| Crystal | Symmetry | Case | Functional | Lowest ω_opt(Γ) (< 0 if imaginary) [cm⁻¹] |
|---|---|---|---|---|
| LaAlSi | I4₁md | - | r²SCAN | 110.4 |
| Sc₂SbTe | R3̄m | at the lattice parameters of Sc₂SbSe | SOGGA | 147.0 |
| Zn3SiGe2P6 | C2 | - | PBEsol | 94.80 |
| CdZn₅S₄Se₂ | P3m1 | - | MACE-MPA-0+D3(BJ) (machine-learned potential) | 28.33 |
| barium carbide | C2/m | - | HSE06 | 41.72 |
| Mg₂Sn₃ | R3̄m | at the lattice parameters of Mg₂In₃ | r²SCAN | 24.36 |
| KPd₂P₂ | I4/mmm | - | PET-MAD-S 1.6 (machine-learned potential) | 61.78 |
| Zr3Sc3Ru2Au4 | I4/mmm | - | PBEsol | 46.62 |